Computed values

Formula; Symmetry; Theory; E_mix (ref. CdZnO2 and CdMgO2, both Cm) [meV atom⁻¹]
Cd4Mg3ZnO8; P1; r2SCAN; -0.783